| formula | system | functional | remark | result |
|---|---|---|---|---|
| an As dangling bond (backed by two Ga and one In) near the interface of Al2O3 on In0.5Ga0.5As(110) | 1.1 Å into the In0.5Ga0.5As from interface 2, the lower (110) face of In0.5Ga0.5As against Al2O3, total charge -1, reaction: As-H + H in a bond of the channel → bare As + H2 | HSE06 | one path at one site in one model; the bonds that change differ from those named; the reactants have a lower arrangement; not checked against measurements | forward barrier 0.54 eV |
| an O vacancy near the interface of amorphous La2O3 on amorphous SiO2 | 0.3 Å into the amorphous SiO2 from interface 1, total charge 0, reaction: the O vacancy + H2 → 2 H on its cations | HSE06 | one path at one site in one model; may include a change elsewhere in the stack; not checked against measurements | forward barrier 0.06 eV; reverse barrier 1.02 eV; reaction energy (final less initial state) -0.96 eV |
| T4-type C adatom (directly above a second-layer C) with a dangling bond backed by three Si, near nitrided SiO₂ on the polar faces of 4H-SiC | 0.5 Å into the amorphous SiO2 from interface 1, the Si face, (0001), of 4H-SiC against nitrided SiO2, total charge +1, reaction: C-H → bare C + H in a nearby bond | HSE06 | one path at one site in one model; a route with other bond changes is lower; the bonds that change differ from those named; an end point may not be fully relaxed; more than one step, with one saddle converged; this method missed its lab check | forward barrier 2.56 eV |
| O vacancy near the interface of SiO₂ on a Si₀.₇₅Ge₀.₂₅(001) layer strained to the Si lattice | 5.7 Å into the amorphous SiO2 from interface 1, total charge 0, reaction: Si-Si + HF → Si-F + H-Si | r2SCAN | one path at one site in one model; the reactants have a lower arrangement; not checked against measurements | forward barrier 1.21 eV; reaction energy (final less initial state) -2.55 eV |
| a Si dangling bond (backed by three O) near the interface of SiO2 on Si(001) (model 2) | 2.6 Å into the amorphous SiO2 from interface 1, total charge 0, reaction: Si-H + H2S → Si-SH + H2 | RPBE | one path at one site in one model; not checked against measurements | forward barrier 2.61 eV; reverse barrier 2.15 eV; reaction energy (final less initial state) 0.46 eV |
| threefold-coordinated Si atom (two Si neighbors, one O neighbor, one dangling bond) near the substrate interface in Si(001)/SiO₂/HfO₂ model 2 | 0.5 Å into the Si from interface 4, the lower (001) face of Si against SiO2, total charge -1, reaction: Si-H → H in one of that atom's back bonds | HISS | one path at one site in one model; a carrier stays in the bands, so the reacting atoms have another charge; the same calculation in HSE06 missed its lab check | forward barrier 2.27 eV; reverse barrier 0.18 eV; reaction energy (final less initial state) 2.08 eV |
| a Si dangling bond (backed by two Si and one O) near the interface of HfO2 on Si(001) | 0.4 Å into the Si from interface 1, the upper (001) face of Si against HfO2, total charge 0, reaction: Si-H → H in one of that atom's back bonds | RPBE | one path at one site in one model; the same calculation in HSE06 missed its lab check | forward barrier 1.71 eV; reverse barrier 0.03 eV; reaction energy (final less initial state) 1.68 eV |
| In dangling bond (back-bonded to two As and one O) near the Al₂O₃/In-terminated InAs(001) interface | 0.7 Å into the InAs from interface 2, the lower cation-terminated (001) face of InAs against Al2O3, total charge +1, reaction: In-H + H in a bond of the channel → bare In + H2 | r2SCAN | one path at one site in one model; not checked against measurements | forward barrier 0.62 eV; reverse barrier 1.44 eV; reaction energy (final less initial state) -0.82 eV |
| O vacancy near the interface of orthorhombic HfO₂(100) on amorphous SiO₂ | 1.9 Å into the amorphous SiO2 from interface 1, total charge 0, reaction: Si-Si + H2 → Si-H + H-Si | RPBE | one path at one site in one model; may include a change elsewhere in the stack; not checked against measurements | forward barrier 2.50 eV |